Computed values

rev-vdW-DF2 with spin-orbit coupling predicts that a 4-layer stack of InSe in AbbA BccB AbbA BccB stacking (stacking written from the bottom layer up, anion sites capitalized, field-effect doping with two symmetric gates, 300 K electronic temperature, no relaxation upon doping) (remark: not checked against measurements) has a fraction of carriers in layer 3 from the bottom at a hole density of 1×10¹³ cm⁻² of 0.33, a fraction of carriers in layer 4 from the bottom at a hole density of 1×10¹³ cm⁻² of 0.17, a fraction of carriers in layer 1 from the bottom at a hole density of 0.3×10¹³ cm⁻² of 0.16, a fraction of carriers in layer 2 from the bottom at a hole density of 0.3×10¹³ cm⁻² of 0.33, a fraction of carriers in layer 3 from the bottom at a hole density of 0.3×10¹³ cm⁻² of 0.34 and a fraction of carriers in layer 4 from the bottom at a hole density of 0.3×10¹³ cm⁻² of 0.16.

DFT (PBEsol) predicts that B atoms dispersed at random in the lattice interstices of Ta (space group Im3̄m) (12.0 for every 100 atomic sites of the perfect crystal) has a ρ of 16.2 g/cm³ and a volume change relative to the perfect crystal with the same number of lattice sites (uncertainty at least 0.5 percentage points) of 6.8 %.